Crystal	Space group	Functional	ρλ [10⁻¹⁶ Ω m²]	Minimum ρλ over the transport axes [10⁻¹⁶ Ω m²]	ρ × λ (worst-case axis) [10⁻¹⁶ Ω m²]	Signed spin polarisation of the current (majority +, minority −) [%]
HoFe₂Si₂	I4/mmm	r2SCAN	20.9	15.5	25.4	85
TaNb₂VTe₈	P1̄	r2SCAN	81.1	58.9	119.1	-33
Sr₃Ni₇N₄	Immm	r2SCAN	50.9	22.5	698.9	0.00
Ho₂Ir₂Si	C2/c	r2SCAN	20.2	14.0	27.4	0.00
MnNi₆Zn	P4/mmm	r2SCAN	9.4	8.7	9.8	59
HfTaPt6	P63/mmc	r2SCAN	29.0	23.5	54.1	0.00
6H-perovskite LiBa₃Os₂O₉	-	r2SCAN	131.9	82.3	188.9	100
Li₂CuSn₂	I4₁/amd	r2SCAN+rVV10	16.8	15.6	19.7	0.00
Fe₃GaGe₂	P6/mmm	r2SCAN	30.1	27.2	31.8	0.00
TiW7	Im-3m	r2SCAN	12.3	12.3	12.3	0.00